First-principles data

Within r2SCAN+rVV10, orthorhombic BeF2 (space group #63) is found to have a heat of formation of -3.49 eV atom⁻¹. Measurements on BeF2 (phase not stated) find a formation enthalpy of -1027 kJ/mol (298 K).
Within DFT-PBEsol, tetragonal Sc3Cu5 (space group #123) is found to have a heat of formation of -0.24 eV atom⁻¹.
tetragonal Ta8Ni23 (space group #123) (NM calculation) was studied in DFT (r2SCAN), where its heat of formation equals -0.30 eV atom⁻¹.
Within DFT (r2SCAN), monoclinic ZnIr2S4 (space group #12) is found to have a heat of formation of -0.47 eV atom⁻¹.
tetragonal Tl4In3AlS8 (space group #125) was studied in r2SCAN+rVV10, where its heat of formation equals -0.76 eV atom⁻¹.
Within DFT (r2SCAN), cubic LiPt2Zn (space group #225) is found to have a heat of formation of -0.64 eV atom⁻¹.
Within DFT (r2SCAN), hexagonal RbHf2TaN4 (space group #186) is found to have a heat of formation of -1.40 eV atom⁻¹.
Within DFT (r2SCAN), trigonal BaAl2Ge2 (space group #164) is found to have a heat of formation of -0.48 eV atom⁻¹.
Within DFT (r2SCAN), hexagonal TaNbV16N18 (space group #187) is found to have a heat of formation of -1.34 eV atom⁻¹.
Within r2SCAN0, tetragonal ScTaSi2O8 (space group #119) is found to have a heat of formation of -3.29 eV atom⁻¹.
tetragonal Zn2TeS (space group #122) was studied in DFT (r2SCAN), where its heat of formation equals -0.74 eV atom⁻¹.
Mg4As2Te (space group I-4m2) was studied in DFT (r2SCAN), where its heat of formation equals -0.81 eV atom⁻¹.